Calculated properties

Hf2GaB (R3m) / DFT (LDA) / N(E) within ~0.4 eV of EF 0.788 states/eV per atom
La4Au3Ga (Pmm2) / DFT (r2SCAN) / N(E) within ~0.4 eV of EF 0.895 states/eV per atom
Y3PSbAs (P4/mmm), periodic 1/1 multilayer / hybrid DFT (HSE06) / calculated band gap Eg 0.00 eV
CoPt3Al2 (Cm) / PET-OMat-S (machine-learned potential) / bulk elastic modulus 175 GPa
Hf4V (C2/m) / DFT (r2SCAN) / mean nearest-neighbour (NN) distance of vanadium for a coordination number of 8 2.924 Å
CdBr2, sheet, two layers, parallel, Br over Br / r2SCAN+D3(BJ) / lattice parameter a 3.983 Å / ⟨dNN⟩ 2.788 Å / thickness excluding van der Waals radii 10.14 Å / center-to-center interlayer distance 6.989 Å
HfZrTi2Ir2 (Pmma), 2 + 2 superlattice / DFT (r2SCAN) / heat of formation -0.86 eV/atom
BaSrCd2Sb4 (P4mm), 3 + 3 superlattice / DFT (r2SCAN) / volume per atom 31.3 Å³/atom
InBr (Fm-3m) / hybrid DFT (HSE06) / orientationally averaged effective hole mass (harmonic average) 0.310 m0
Ni2GaSnAl (P2/m), periodic 1/1 multilayer / vdW-DF2 / calculated band gap Eg 0.00 eV
NbIrSi (Pnma) / DFT (r2SCAN) / heat of formation -0.93 eV/atom
KSbSTe (P21/m) / MACE-MPA-0 (machine-learned potential) / isotropic shear modulus μ (Hill approximation) 11.54 GPa / Hill-averaged Young's modulus 28.44 GPa / maximum phonon frequency at Γ (simulation cell) 228.7 1/cm / Poisson's ratio (Voigt–Reuss–Hill average) 0.232 / longitudinal acoustic velocity (polycrystalline average) 2.825 km s⁻¹ / transverse sound velocity vt of the polycrystalline aggregate 1.669 km s⁻¹
Mg2Cd2CoCu3 (P4/mmm), periodic 2/2 multilayer / r2SCAN-L (remark: doubtful: it includes the strain energy of another functional's geometry) / heat of formation 0.02 eV/atom
TiNb2Cd (P42/mmc) / SevenNet-l3i5 (machine-learned potential) / heat of formation 0.09 eV/atom
YScC3N6 (Cm), periodic 1/1 multilayer / PET-OMAD-S (machine-learned potential) / isotropic shear modulus μ (Hill approximation) 46.49 GPa / Hill-averaged Young's modulus 122.3 GPa / maximum phonon frequency at Γ (simulation cell) 2108 1/cm / Poisson's ratio (Voigt–Reuss–Hill average) 0.315 / longitudinal acoustic velocity (polycrystalline average) 7.226 km s⁻¹ / transverse sound velocity vt of the polycrystalline aggregate 3.755 km s⁻¹
Mg4ZnSiAl4 (Pmma), periodic 2/2 multilayer / PET-OMAD-S (machine-learned potential) / volume per atom 17.9 Å³/atom